When the (010) face of PtPdSi2 (space group #31) (5.5 Å slab) is calculated with DFT (r2SCAN), the electron work function is 5.1 eV.
When the (001) face of Ni3Sn2Sb2 (space group #12) (15.1 Å slab) is calculated with vdW-DF-cx, the electron work function is 4.1 eV.
When the (11-20) face of HfNbCN (space group #160) (7.9 Å slab) is calculated with DFT (r2SCAN), the electron work function is 3.3 eV.
We ran DFT (LDA) on the (11-20) face of HfSiC2 (space group #186) (5.0 Å slab) and found that its electron work function is 3.8 eV.